amorphous HfO₂ surface bearing 6.7 OH groups per nm², H2O adsorbed on a full inhibitor layer of pivalic acid (bound by tBuCOOH + OH* → C5H9O2* + H2O; 3.3 per nm²), cell footprint 1.19 nm² / optB88-vdW//r2SCAN+rVV10 (remark: r2SCAN+rVV10 missed its lab check on layers' densities and losses; one patch of a glass that a learned potential made) / adsorption energy of the intact molecule, negative when bound: -0.76 eV
amorphous Al₂O₃ surface bearing 7.2 OH groups per nm², MoOCl4 adsorbed on a full inhibitor layer of acetic acid (bound by AcOH + OH* → C2H3O2* + H2O; 5.4 per nm²), less one molecule per cell,, cell footprint 1.11 nm² / rev-vdW-DF2//r2SCAN+rVV10 (remark: not checked against measurements; includes a rearrangement of the surface; one patch of a glass that a learned potential made; the reference layer relaxed to a lower form; the slab has a lower form) / adsorption energy of the intact molecule, negative when bound: -0.66 eV
amorphous Si₃N₄ film surface with NH₂ and NH site densities of 4.3 and 4.3 nm⁻², respectively, H2O adsorbed on a full inhibitor layer of methanesulfonic acid (bound by MeSO3H + NH2* → CH3SO3* + NH3; 3.4 per nm²), cell footprint 1.16 nm² / ωB97M-V//r2SCAN+rVV10 (remark: r2SCAN+rVV10 missed its lab check on layers' densities and losses; one patch of a glass that a learned potential made; the slab has a lower form) / adsorption energy of the intact molecule, negative when bound: -0.61 eV
bare W(110), HfI4 adsorbed on a full inhibitor layer of 3-hexyne (bound by hexyne → C6H9* + ½ H2; 3.4 per nm²), 1.48 nm² cell / rev-vdW-DF2//r2SCAN+rVV10 (remark: not checked against measurements) / adsorption energy of the intact molecule, negative when bound: -0.52 eV
clean ruthenium (0001) surface, RuO4 adsorbed on a full inhibitor layer of ethanol (bound by EtOH → C2H5O* + ½ H2; 5.7 per nm²), less one molecule per cell,, cell footprint 1.57 nm² / optB88-vdW//r2SCAN+rVV10 (remark: not checked against measurements; the adsorbed precursor is ionized, so this holds only at about one per cell) / adsorption energy of the intact molecule, negative when bound: -1.12 eV
amorphous SiO₂ surface bearing 4.1 OH groups per nm², isopropoxodimethylaluminium adsorbed on a full inhibitor layer of (dimethylamino)trimethylsilane (bound by SiMe3(NMe2) + H* → SiC3H9* + C2H7N; 2.8 per nm²), less one molecule per cell,, cell footprint 1.45 nm² / rev-vdW-DF2//r2SCAN+rVV10 (remark: not checked against measurements; one patch of a glass that a learned potential made; the slab has a lower form) / adsorption energy of the intact molecule, negative when bound: -0.90 eV
clean copper (111) surface, HfCl4 adsorbed on a full inhibitor layer of HCOOH (bound by HCOOH → CHO2* + ½ H2; 6.7 per nm²), less one molecule per cell,, cell footprint 1.48 nm² / r2SCAN+rVV10 (remark: not checked against measurements) / adsorption energy of the intact molecule, negative when bound: -2.21 eV
bare TiN(100) surface, tricarbonyl(2,3-dimethylbutadiene)ruthenium adsorbed on a full inhibitor layer of ethanol (bound by EtOH → C2H5O* + ½ H2; 6.7 per nm²), cell footprint 1.78 nm² / optB88-vdW//r2SCAN+rVV10 (remark: not checked against measurements) / adsorption energy of the intact molecule, negative when bound: -0.59 eV
clean molybdenum (110) surface, Mo(CO)6 adsorbed on a full inhibitor layer of (dimethylamino)trimethylsilane (bound by SiMe3(NMe2) → SiC5H14N* + ½ H2; 2.0 per nm²), less one molecule per cell,, cell footprint 1.54 nm² / rev-vdW-DF2//r2SCAN+rVV10 (remark: not checked against measurements; the adsorbed molecule has taken so much charge that it has all but reacted) / adsorption energy of the intact molecule, negative when bound: -5.24 eV